First-principles data

When the Ta_{Hf} defect in monoclinic HfGaF5 (C2/c) (1 out of 4) is calculated with r2SCAN meta-GGA, the theoretical widest gap near the Fermi level is 2.021 eV and the theoretical gap between filled and empty levels is 1.515 eV.
We ran MVS on tetragonal Y5Bi4S(001) surface (I4/m) (6.1 Å thick film) and found that its work function is 3.5 eV.
When cubic Cs2MnI6 (Fm-3m) is calculated with HSE06 hybrid DFT (remark: doubtful: the cell isn't fully relaxed), the formation energy is -1.1 eV per atom.
When a thin (010)-oriented layer of Ca6Pt5Ag (approximately 7 Å thick, {110} in cubic notation) is calculated with GGA-PBEsol, the theoretical band gap is 0.0 eV.
We ran r2SCAN meta-GGA on monoclinic MgCd2Se3 (C2) and found that its formation energy is -0.9 eV per atom.
We ran HSE06 hybrid DFT on the (100) surface of SrCuIn3 (I4mm) (4.5 Å film) and found that its theoretical band gap is 0.0 eV.
We ran GGA-PBEsol on a neutral B-on-N antisite in Ti2BN (Cmcm) (32-atom cell, from the pure elements) and found that its formation energy is 2.9 eV.
When cubic LaU3As4 (Pm-3m) is calculated with r2SCAN meta-GGA, the net magnetic moment is 1.0 μB per atom.
We ran BLYP on Ni3In4 (C2/m) (remark: doubtful: it includes the strain energy of another functional's geometry) and found that its formation energy is 0.0 eV per atom.
We ran r2SCAN meta-GGA on WC-type TaN(11-20) surface (7.3 Å thick film) and found that its surface energy is 3.4 J/m².
We ran HSE06 hybrid DFT on tetragonal BaIr2Sn2(100) surface (P4/nmm) (9.1 Å thick film) (remark: doubtful: it includes the strain energy of another functional's geometry) and found that its surface energy is 0.9 J/m².
We ran r2SCAN meta-GGA on a vanadium-on-Pb substitution (site 1 of 2) in orthorhombic Pb3O4 (Pbam) (1 out of 12) and found that its lattice constant a is 6.900 Å, its lattice constant b is 9.839 Å, its lattice constant c is 3.399 Å, its mean distance from the doped site to its 6 nearest neighbours is 1.931 Å and its change in volume per atom is -3.319 %.
When the neutral Mo_{La} defect in monoclinic La2MoO6 (P21/c) (36-atom host supercell) is calculated with r2SCAN meta-GGA (remark: doubtful: two programs disagree under PBEsol), the largest spin moment on one atom is 1.689 μB.
We ran TASK on orthorhombic CsVO3(010) surface (Pbcm) (18.2 Å thick film) and found that its ionization potential is 6.2 eV.
When tetragonal Mg2AgGaS4 (I-42m) is calculated with r²SCAN+rVV10, the mean electron effective mass is 0.24 electron masses.
When tetragonal FeCo4(100) surface (I4/m) (9.4 Å thick film) is calculated with GGA-PBEsol, the net magnetic moment is 1.9 μB per atom.